rhombohedral In₄Ga₃P₃As₄ [R3m] (uniaxial strain ε = +1.5% along [0001]) was studied in r2SCAN meta-GGA, where its strain energy Es equals 2.109 meV/atom and its longitudinal stress in uniaxial tension (+) or compression (−) equals 1.812 GPa. Within r2SCAN+D3(BJ), antiperovskite Ca3SnO [Pm-3m] (+2.25% biaxial strain in the (110) plane) is found to have a strain energy Es of 10.14 meV/atom and a mean biaxial stress (tension positive) of 3.157 GPa. Within r2SCAN+D3(BJ), rhombohedral CdZn₃Se₂Te₂ [R3m] (uniaxial strain ε = +1.5% along [112̄0]) is found to have a strain energy Es of 1.107 meV/atom and a longitudinal stress in uniaxial tension (+) or compression (−) of 0.883 GPa. hexagonal MnAl₅ [P6̄2m] (biaxial ε∥ = +1.5%, (0001) plane) was studied in vdW-DF3-opt1 (remark: doubtful), where its strain energy Es equals 5.148 meV/atom. Within DFT-LDA, InAlN2 [R-3m] (+0.8% biaxial strain in the (11-20) plane) is found to have a strain energy Es of 2.031 meV/atom and a mean biaxial stress (tension positive) of 3.856 GPa. Within DFT (PBEsol), monoclinic MgZnPbSnS₄ [P2/m] (uniaxial strain ε = +2.4% along [010]) is found to have a strain energy Es of 2.434 meV/atom and a longitudinal stress in uniaxial tension (+) or compression (−) of 1.549 GPa. Within r2SCAN meta-GGA, Ti2InC [P63/mmc] (+3.6% biaxial strain in the (10-10) plane, other dimensions held) (remark: doubtful: two programs disagree under PBEsol) is found to have a strain energy Es of 37.21 meV/atom. Within DFT (PBEsol), trigonal LiNbO₃ (under biaxial strain of +1% in the (112̄0) plane, other dimensions fixed) is found to have a strain energy Es of 1.814 meV/atom and a mean biaxial stress (tension positive) of 2.691 GPa.